Computed values

Crystal, System, Functional, Remark, "out-of-plane polarisation P⊥ (film-centre structure, zero field) [μC cm⁻²]", Electric flux density D at mid-thickness of the film [μC cm⁻²]
shorted capacitor of tetragonal (P4mm) BaTiO3 (001) between Ru(0001) electrodes, "11 cation planes thick, ending in TiO2, hcp Ru strained to fit the film, abrupt single-domain model", r²SCAN+rVV10, "not checked against measurements; carriers spilled into the film in r2SCAN+rVV10, so barriers and fields reflect a pinned band edge, not the interface", 16.9, 16.0